| Formula | Space group | Theory | Remark | LO phonon at Γ [cm⁻¹] | measured |
|---|---|---|---|---|---|
| YbTe | Fm-3m | revPBE | the same as its TO mode, since it is a metal in this method | 103 | zone-centre LO phonon 145 cm⁻¹ (IR) |
| Cs2SO4 (caesium sulphate) | Pnma, #62 | r2SCAN0 | the highest of several in any direction | 1207 | - |
| spinel ZnFe2O4 | Fd-3m | PBE+D3 | the highest of several | 498 | - |
| SbSeI | Pnma | revPBE | it relaxed far from the starting structure; the highest of several in any direction | 229 | - |
| monoclinic gallium sesquisulfide | - | DFT-r2SCAN | the highest of several in any direction | 432 | Ga2S3 (γ, F-43m): zone-centre LO phonon 10.8 THz (298 K, infrared reflectivity) |
| anatase TiO2 | I41/amd | DFT-PBE | the highest of several in any direction | 815 | - |
| orthorhombic strontium bismuth niobium oxide | - | r2SCAN+D3 | the highest of several in any direction | 895 | - |
| cubic BZO | Pm-3m, #221 | r2SCAN+D4 | the highest of several | 697 | - |
| delafossite copper(I) gallium oxide | R-3m, #166 | r2SCAN+rVV10 | the highest of several in any direction | 764 | - |
| delafossite copper(I) ferrite | R-3m, #166 | DFT-r2SCAN | the highest of several in any direction; with HSE06's ε∞ | 706 | - |
| delafossite CuInO2 | R-3m | PBE0 | the highest of several in any direction | 724 | - |
| TiS3 | P21/m | HSE06+D3 | the highest of several in any direction | 589 | - |